Calculated properties

## amorphous InGaZnO4, O atom (bonded to 1 In, 1 Ga and 1 Zn; 2.73 Å from the defect) at an O vacancy holding two H (charge +2; as one H on metal and a hydroxyl; the missing O was bonded to 1 In, 1 Ga and 1 Zn; nearest metals Zn at 1.9 Å, Ga at 2.0 Å, In at 2.5 Å, Ga at 2.7 Å and Ga at 3.1 Å)
r2SCAN results
remark: such values missed their lab check; a learned potential made the glass
C_Q (e²qQ/h) of ¹⁷O: 4.51 MHz
quadrupole asymmetry parameter η: 0.77